Calculated properties

| compound | symmetry | system | functional | onset of the high-absorption region (α ≥ 10/μm) [eV] | reflectivity at 589 nm [%] | 589 nm refractive index | extinction coefficient k at 589 nm | 193 nm refractive index | extinction coefficient k at 193 nm |
|---|---|---|---|---|---|---|---|---|---|
| AgCuCdSnSe₂S₂ | C2 | 1 + 1 superlattice | HSE06 hybrid DFT | 1.847 | 31.41 | 3.214 | 0.993 | 2.597 | 1.602 |
| LaGaTeSe | Pm | 2 + 2 superlattice | HSE06 hybrid DFT | 2.229 | 39.81 | 4.412 | 0.179 | 1.385 | 2.421 |